{"formula": "amorphous Si3N4 surface with 4.3 NH2 nm⁻² and 4.3 NH nm⁻²", "case": "tricarbonyl(2,3-dimethylbutadiene)ruthenium adsorbed on a full inhibitor layer of acetylacetone (enol) (bound by Hacac + NH2* → C5H7O2* + NH3; 3.4 per nm²), less one molecule per cell,, 1.16 nm² supercell, gas pressure 10 Pa", "xc": "transition-state theory on HSE06-D3(BJ)//r2SCAN+rVV10", "remark": "not checked against measurements; one patch of a glass that a learned potential made; the slab has a lower form; with estimated vibrations", "common logarithm of the fraction of sites occupied by the intact molecule at equilibrium at 250 °C, disregarding reactions": -8.6}